r²SCAN run on TiCoAl₄ (Amm2) finished: near-Fermi-level density of states (DOS, window half-width ≈ 0.4 eV) = 0.532 states/eV per atom
r2SCAN+SOC run on LaPtInGa₂ (P4/nmm), neutral Pt-on-La antisite defect, 30-atom cell finished: near-Fermi-level density of states (DOS, window half-width ≈ 0.4 eV) = 0.422 states/eV per atom
PBEsol run on AlB3PAs3 (Pm) finished: near-Fermi-level density of states (DOS, window half-width ≈ 0.4 eV) = 0.065 states/eV per atom
r²SCAN run on vanadium, thin film exposing the (111) face, about 8 Å thick finished: calculated energy band gap = 0.00 eV
r²SCAN run on Zr₂Ta₂Rh (I4/mmm), (110) surface plane, 7.0 Å film finished: E_surf = 2.14 J m⁻²
r2SCAN+D3(BJ)-ATM run on Na₅H₄F (C2/m), (100) surface plane, 9.7 Å film finished: ionization potential = 4.15 eV
BEEF-vdW run on BaCaZnIn (F-43m) finished: near-Fermi-level density of states (DOS, window half-width ≈ 0.2 eV) = 0.784 states/eV per atom, average Fermi velocity = 4.113 10⁵ m/s
GAM run on Bi₄O₇ (P-1) (remark: doubtful) finished: harmonic average of the effective mass of holes over crystal directions = 2.086 m_e
rev-vdW-DF2 run on Ti₃CuAl₂ (P2/m) finished: near-Fermi-level density of states (DOS, window half-width ≈ 0.4 eV) = 0.967 states/eV per atom
HSE03 run on monoclinic double perovskite Sr₂ScNbO₆, (010) surface plane, 8.5 Å film finished: E_vac − E_CBM = 2.48 eV
r²SCAN run on dizirconium silicide (I4/mcm), substitutional Sb on the Si site, 1 in 8 finished: substitution energy = 0.49 eV
r²SCAN run on BaIn₂O₄ (I4₁/amd), substitutional N on the O site, 1 in 16 finished: net spin magnetic moment per cell = 0.999 Bohr magnetons, largest on-site spin moment = 0.582 Bohr magnetons
MACE-MPA-0 (machine-learned potential) run on Mn₃CoFe₆Ni₆ (I4mm) finished: formation energy = -0.01 eV atom⁻¹
PET-MAD-S 1.6 (machine-learned potential) run on Ta₈Ir (I4/mmm), neutral vacant Ta site (14-fold site), 27-atom cell, Ta-rich finished: defect formation energy = 2.65 eV
HSE06 run on PdIn₂ (Fddd), (010) surface plane, 7.4 Å film finished: WF = 4.18 eV
r²SCAN run on Hf₆ZnGa₂ (P-62m), neutral Hf-on-Ga antisite defect, 27-atom cell, from the pure elements finished: defect formation energy = 1.61 eV